r2SCAN+rVV10 gives RbY(SeO<sub>4</sub>)<sub>2</sub> (P-3m1) a bulk elastic modulus of 30 GPa.
r2SCAN+rVV10 gives NaNdBr4 (P-1) a bulk elastic modulus of 21 GPa.
r2SCAN meta-GGA gives Nb<sub>2</sub>Ru<sub>3</sub>Zn (P-3m1) a bulk elastic modulus of 244 GPa.
r2SCAN meta-GGA predicts that BiReO<sub>4</sub> (Cmcm) has a bulk elastic modulus of 148 GPa.
r2SCAN meta-GGA gives Fe<sub>3</sub>InSn<sub>2</sub> (P6/mmm) a bulk elastic modulus of 98 GPa.
r2SCAN meta-GGA predicts that Cs<sub>2</sub>NaInCl<sub>6</sub> (Fm-3m) has a bulk elastic modulus of 23 GPa.
r2SCAN+U predicts that LiV<sub>4</sub>OF<sub>11</sub> (P1) has a bulk elastic modulus of 49 GPa.
r2SCAN meta-GGA predicts that Ni<sub>9</sub>In<sub>3</sub>H<sub>2</sub> (P-3m1) has a bulk elastic modulus of 180 GPa.
r2SCAN meta-GGA predicts that ScCoSn (Pnma) has a bulk elastic modulus of 88 GPa.
r2SCAN meta-GGA gives rankinite (Ca<sub>3</sub>Si<sub>2</sub>O<sub>7</sub>) a bulk elastic modulus of 93 GPa.
r2SCAN meta-GGA gives Ga<sub>2</sub>AlAsSe<sub>3</sub> (Cm) a bulk elastic modulus of 44 GPa.
r2SCAN meta-GGA gives BaCu<sub>2</sub>Ge (R-3m) a bulk elastic modulus of 59 GPa.